| crystal | symmetry | system | method | remark | result |
|---|---|---|---|---|---|
| Ta3W3N4 | No. 99 | +2.25% uniaxial strain parallel to [001] | r²SCAN+rVV10 | - | electronic density of states near the Fermi level (within about 0.2 eV) 0.249 states/eV per atom |
| MgY2NiLi | Cmmm | - | DFT-LDA | - | electronic density of states near the Fermi level (within about 0.2 eV) 0.684 states/eV per atom |
| platinum monogermanide | No. 198 | - | r²SCAN | - | electronic density of states near the Fermi level (within about 0.2 eV) 0.289 states/eV per atom |
| Ag2InSn | No. 65 | +2% (010) biaxial strain | r²SCAN | doubtful | electronic density of states near the Fermi level (within about 0.2 eV) 0.307 states/eV per atom |
| gallium antimonide | - | 2D form, in the AlSb lattice | r²SCAN | doubtful | electronic density of states near the Fermi level (within about 0.2 eV) 0.389 states/eV per atom |
| BaPdNiAs2 | No. 119 | +1% (110) biaxial strain | RPBE | - | electronic density of states near the Fermi level (within about 0.2 eV) 0.770 states/eV per atom; strain energy 0.842 meV atom⁻¹; mean in-plane normal stress in the tension-positive convention 0.551 GPa |
| Pt3CoGeSi3 | Pm | - | GGA-PBEsol | - | electronic density of states near the Fermi level (within about 0.2 eV) 0.280 states/eV per atom |
| Hf3Zr2B4N | No. 160 | in the Hf3Zr2C4N lattice | vdW-DF | - | electronic density of states near the Fermi level (within about 0.2 eV) 0.348 states/eV per atom |
| TiMoRe2 | No. 225 | -2% (110) biaxial strain | GGA-PBE | - | electronic density of states near the Fermi level (within about 0.2 eV) 0.397 states/eV per atom; mean Fermi velocity ⟨vF⟩ 4.118 10⁵ m/s; strain energy 19.89 meV atom⁻¹; mean in-plane normal stress in the tension-positive convention -10.80 GPa |
| HfCoGa5 | No. 123 | +1% (001) biaxial strain | optB86b-vdW | - | electronic density of states near the Fermi level (within about 0.2 eV) 0.375 states/eV per atom; strain energy 1.677 meV atom⁻¹; mean in-plane normal stress in the tension-positive convention 1.953 GPa |
| TaVCN | Pmm2 | -0.75% uniaxial strain along [100] | GGA-PBE | - | electronic density of states near the Fermi level (within about 0.2 eV) 0.674 states/eV per atom; strain energy 1.329 meV atom⁻¹; uniaxial tensile stress (negative in compression) -5.536 GPa |
| MnFePd6 | No. 225 | +3% (001) biaxial strain | GGA-PBE | - | electronic density of states near the Fermi level (within about 0.2 eV) 0.764 states/eV per atom; maximum local spin moment 3.787 Bohr magnetons |
| TaNbVN3 | No. 156 | +1.5% uniaxial strain parallel to [0001] | revPBE | doubtful | electronic density of states near the Fermi level (within about 0.2 eV) 0.102 states/eV per atom |
| ReMoTe4 | - | 2D form | r²SCAN | - | electronic density of states near the Fermi level (within about 0.2 eV) 0.316 states/eV per atom |
| Cu2ZnSnO4 | No. 99 | at a pressure of 4.5 GPa | r²SCAN+D3(BJ) | - | electronic density of states near the Fermi level (within about 0.2 eV) 0.269 states/eV per atom |
| hexagonal WC | P-6m2 | +3.6% shear strain between [1-100] and [11-20] | rev-vdW-DF2 | - | electronic density of states near the Fermi level (within about 0.2 eV) 0.137 states/eV per atom; strain energy 9.991 meV atom⁻¹; τ 8.739 GPa |